r²SCAN run on BeMg3S4 (I-42m) finished: hole effective mass (harmonic mean over directions) = 0.677 m_e, Voigt–Reuss–Hill shear modulus = 28.08 GPa, VRH-averaged elastic modulus E = 74.13 GPa, elastic stiffness constant C11 = 92.81 GPa, elastic stiffness constant C12 = 56.55 GPa
GGA-PBEsol run on Ca4ZnS5 (R-3m) finished: hole effective mass (harmonic mean over directions) = 0.533 m_e
MVS run on Cu2SiSe3 (Cmc21) finished: hole effective mass (harmonic mean over directions) = 0.724 m_e
r2SCAN+SOC run on silver aluminium sulfide (AgAlS2) (Pna21), +3% uniaxial deformation along [001] (remark: doubtful) finished: hole effective mass (harmonic mean over directions) = 1.195 m_e
GGA-PBEsol run on ZnGa3AsTe4 (P1) finished: hole effective mass (harmonic mean over directions) = 0.160 m_e
GGA-PBEsol run on MgAgAs-type TiPtGe, -0.75% uniaxial deformation along [110] finished: hole effective mass (harmonic mean over directions) = 0.665 m_e, strain energy E_s = 0.549 meV atom⁻¹, uniaxial tensile stress (negative in compression) = -1.344 GPa
TASK run on RbLi2BrCl2 (Immm), -0.8% uniaxial deformation along [010] (remark: doubtful) finished: hole effective mass (harmonic mean over directions) = 1.881 m_e
SG4 run on Pb4Sb6S13 (P1), under 1.5 GPa finished: hole effective mass (harmonic mean over directions) = 1.113 m_e
LDA run on Na4HgP2 (R-3m), -1.5% uniaxial strain along [0001] finished: hole effective mass (harmonic mean over directions) = 0.650 m_e
LDA run on TiSiC2 (P63mc) finished: hole effective mass (harmonic mean over directions) = 0.536 m_e
rVV10 run on CBr3F3Si (C2/m) finished: hole effective mass (harmonic mean over directions) = 1.686 m_e, Voigt–Reuss–Hill shear modulus = 3.51 GPa, VRH-averaged elastic modulus E = 9.40 GPa, Poisson's ratio from the Hill-averaged bulk and shear moduli = 0.339
r²SCAN run on Hg3Zn2CdS3Se3 (Cm) finished: hole effective mass (harmonic mean over directions) = 0.156 m_e
LDA run on carbon dioxide (CO2) (Cmce) finished: hole effective mass (harmonic mean over directions) = 2.117 m_e
GGA-PBEsol run on BeCd5Te6 (P3m1), +1.2% biaxial strain in the (11-20) plane finished: hole effective mass (harmonic mean over directions) = 0.203 m_e, strain energy E_s = 1.873 meV atom⁻¹, average in-plane stress (σ_xx + σ_yy)/2 (tensile > 0) = 0.844 GPa
r²SCAN run on TlAgCdS2 (P2/c), on the lattice of KAgCdS2 finished: hole effective mass (harmonic mean over directions) = 0.948 m_e
MS-B86bl run on BaHSI (P63mc) (remark: doubtful) finished: hole effective mass (harmonic mean over directions) = 1.775 m_e
GLLB-SC run on TlGaF6 (R-3) (remark: doubtful) finished: hole effective mass (harmonic mean over directions) = 3.646 m_e
r2SCAN+D3(BJ) run on montroydite (mercury(II) oxide) (Pnma) (remark: doubtful) finished: hole effective mass (harmonic mean over directions) = 1.244 m_e
r2SCAN+D3(BJ) run on carbon tetrafluoride phase II (remark: doubtful) finished: hole effective mass (harmonic mean over directions) = 8.449 m_e
rVV10 run on α-O (C2/m), at 3 GPa (remark: doubtful) finished: hole effective mass (harmonic mean over directions) = 3.311 m_e
rVV10 run on C8H7SbS2 (P21) finished: hole effective mass (harmonic mean over directions) = 2.069 m_e
GGA-PBEsol run on zinc telluride (ZnTe) (Pnma), under 1 GPa finished: hole effective mass (harmonic mean over directions) = 0.244 m_e; vs experiment: ZnTe (zincblende, F-43m) at ambient pressure: hole mass = 0.65 m_e
mBJ run on CTe2 (Pnma) finished: hole effective mass (harmonic mean over directions) = 0.687 m_e
LDA run on K2GeBr4 (I4/mmm) finished: hole effective mass (harmonic mean over directions) = 0.140 m_e
GGA-PBEsol run on RaAs2O6 (P-31m), +1.6% uniaxial deformation along [1-100] (remark: doubtful) finished: hole effective mass (harmonic mean over directions) = 2.164 m_e
BEEF-vdW run on Sr2SBr2 (R-3m) finished: hole effective mass (harmonic mean over directions) = 1.347 m_e, Voigt–Reuss–Hill shear modulus = 8.46 GPa, VRH-averaged elastic modulus E = 21.77 GPa, elastic stiffness constant C11 = 45.08 GPa, elastic stiffness constant C12 = 12.27 GPa
rSCAN run on bismuth oxysulfide (Bi2O2S) (Pnnm), (100) biaxial strain, ε = +0.5% (remark: doubtful) finished: hole effective mass (harmonic mean over directions) = 0.898 m_e
BLYP run on Lu4AlSiNO8 (P21/c) (remark: doubtful) finished: hole effective mass (harmonic mean over directions) = 4.211 m_e
AM05 run on Sc2InGaO6 (R3) (remark: doubtful) finished: hole effective mass (harmonic mean over directions) = 2.132 m_e
LDA run on C10H4Br4N2 (Cc), under 6 GPa (remark: doubtful) finished: hole effective mass (harmonic mean over directions) = 4.205 m_e
r²SCAN run on Cu2GaAlS4 (I-4) finished: hole effective mass (harmonic mean over directions) = 0.666 m_e
optPBE-vdW run on Mg2SiTe4 (I-42m) (remark: doubtful) finished: hole effective mass (harmonic mean over directions) = 0.986 m_e